* one Sb atom on suspended single-layer h-BN with a double vacancy: RPBE on r2SCAN+rVV10 geometries (remark: the same calculation in r2SCAN+rVV10 missed its lab check) binding energy (at its deepest site, against the free atom, positive if bound) 4.88 eV, energy relative to the free atom (at the transition state for passing through) -3.34 eV, energy relative to an adatom on the pristine sheet (at its deepest site) -5.00 eV, energy relative to an adatom on the pristine sheet (at the transition state for passing through) -3.45 eV
* single Cu atom on freestanding monolayer 1H-MoTe<sub>2</sub> with an O_Te substitutional defect in the upper face: r2SCAN+rVV10 (remark: this method missed its lab check) binding energy (at its deepest site, against the free atom, positive if bound) 1.86 eV, energy relative to the free atom (at the transition state for passing through) -1.10 eV, energy relative to bulk Cu (at its deepest site) 2.28 eV, energy relative to bulk Cu (at the transition state for passing through) 3.04 eV, energy relative to an adatom on the pristine sheet (at its deepest site) -0.10 eV, energy relative to an adatom on the pristine sheet (at the transition state for passing through) 0.66 eV
* single Ag atom on freestanding 1H-phase WS<sub>2</sub> monolayer with both S atoms removed from each of two neighbouring columns: r2SCAN+rVV10 (remark: this method missed its lab check) binding energy (at its deepest site, against the free atom, positive if bound) 2.71 eV, energy relative to the free atom (at the transition state for passing through) 0.64 eV, energy relative to bulk Ag (at its deepest site) 0.45 eV, energy relative to bulk Ag (at the transition state for passing through) 3.81 eV, energy relative to an adatom on the pristine sheet (at its deepest site) -2.01 eV, energy relative to an adatom on the pristine sheet (at the transition state for passing through) 1.35 eV
* 1H-MoS<sub>2</sub> monolayer, free-standing, with one top-side S point vacancy and one Al atom: HSE06+rVV10 on r2SCAN+rVV10 geometries (remark: the same calculation in r2SCAN+rVV10 missed its lab check) binding energy (at its deepest site, against the free atom, positive if bound) 3.28 eV, energy relative to the free atom (at the transition state for passing through) 0.76 eV, energy relative to an adatom on the pristine sheet (at its deepest site) -1.60 eV, energy relative to an adatom on the pristine sheet (at the transition state for passing through) 2.44 eV
* one Y atom on a defect-free, freestanding hexagonal SiO<sub>2</sub> bilayer: r2SCAN+rVV10 (remark: this method missed its lab check) binding energy (at its deepest site, against the free atom, positive if bound) 1.47 eV, energy relative to bulk Y (at its deepest site) 2.87 eV
* one Mo atom on free-standing pristine graphene, at 6% biaxial tension: RPBE on r2SCAN+rVV10 geometries (remark: the same calculation in r2SCAN+rVV10 missed its lab check) binding energy (at its deepest site, against the free atom, positive if bound) 0.50 eV, energy relative to the free atom (at the transition state for passing through) 3.75 eV
* cubic copper (Fm-3m), pair of boron and oxygen interstitials, 108-site cell, pair separation 4.26 Å, no common host neighbours, B with 6 and O with 6 Cu neighbours: RPBE on rescaled r2SCAN geometries (remark: not checked against measurements; the lone B has another site of nearly the same energy; may not be converged with the k-mesh) binding energy (positive if they attract) 0.039 eV
* single Pd atom on freestanding pristine monolayer InSe: rev-vdW-DF2 on r2SCAN+rVV10 geometries (remark: the same calculation in r2SCAN+rVV10 missed its lab check) binding energy (at its deepest site, against the free atom, positive if bound) 3.78 eV, energy relative to the free atom (at the transition state for passing through) -2.46 eV